First-principles data

| Crystal | Symmetry | System | Theory | Remark | Result |
|---|---|---|---|---|---|
| Pt3Al | I4/mcm | neutral Al vacancy, Al-rich | r²SCAN | - | defect formation energy without geometry optimisation 3.86 eV; ΔM_net 0.0 μ_B |
| chalcopyrite ZnGeAs2 | - | neutral V_As, As-rich conditions | r²SCAN | - | defect formation energy without geometry optimisation 2.93 eV |
| eta-TiNi3 | - | neutral V_Ni, 6g position, fractional coordinates 0.5, 0, 0, Ni-rich chemical potential | r²SCAN | - | defect formation energy without geometry optimisation 2.03 eV; ΔM_net 0.0 μ_B |
| Pd5Al3 | Pbam | neutral V_Pd, 4g position, fractional coordinates 0.1, 0.27, 0, Pd-rich chemical potential | r²SCAN | - | defect formation energy without geometry optimisation 1.88 eV; ΔM_net 0.0 μ_B |
| Ag2Cr2TiSe6 | P-31m | neutral V_Cr, Cr-rich conditions | r²SCAN | - | defect formation energy without geometry optimisation 3.68 eV |
| HgBeTe2 | I-42d | neutral V_Te, Te-rich conditions | r2SCAN+rVV10 | ends as Hg on Te's site beside a vacancy of Hg | defect formation energy without geometry optimisation 3.98 eV; ΔM_net 0.0 μ_B |
| Ta3Zn3N | Fd-3m | neutral V_Ta, Ta-rich conditions | r²SCAN | - | defect formation energy without geometry optimisation 2.72 eV; ΔM_net 0.0 μ_B |
| CdAl4As4S | R3m | neutral V_As, lattice site 3a (0 0 0.95), μ_As at the As-rich limit | r²SCAN | ends as Cd on As's site beside a vacancy of Cd | defect formation energy without geometry optimisation 4.81 eV; ΔM_net 1 μ_B |
| TlPd2Se3 | P-3m1 | neutral V_Pd, in the palladium-rich limit, 3e position at fractional coordinates 0.5, 0, 0 | r²SCAN | - | defect formation energy without geometry optimisation 2.45 eV; ΔM_net 0.0 μ_B |
| LaAl3(BO3)4 | R32 | neutral V_B, in the boron-rich limit, 9e position at fractional coordinates 0.44, 0, 0.5 | r²SCAN | - | defect formation energy without geometry optimisation 11.42 eV; ΔM_net 1 μ_B |
| L21 TbAu2In | - | neutral V_In, In-rich conditions | r²SCAN | - | defect formation energy without geometry optimisation 1.87 eV |
| Ba4Zr3TiO12 | I4mm | neutral V_Ti, Ti-rich conditions | r²SCAN | - | defect formation energy without geometry optimisation 18.23 eV; ΔM_net 2 μ_B |
| K6NbAs3O | P213 | neutral V_O, O-rich conditions | r2SCAN+rVV10 | - | defect formation energy without geometry optimisation 6.29 eV; ΔM_net 0.0 μ_B |
| pseudolyonsite (Cu3V2O8) | - | neutral v_Cu, lattice site 2a (0 0 0), μ_Cu at the Cu-rich limit | r²SCAN | - | defect formation energy without geometry optimisation 4.08 eV; ΔM_net 3 μ_B |
| RuN2 | Pnnm | neutral V_N, N-rich conditions | r²SCAN | - | defect formation energy without geometry optimisation 2.04 eV; ΔM_net 0.0 μ_B |
| Ag2HfF6 | P-62m | neutral V_Ag, Ag-rich conditions | r²SCAN | - | defect formation energy without geometry optimisation 1.94 eV; ΔM_net 1 μ_B |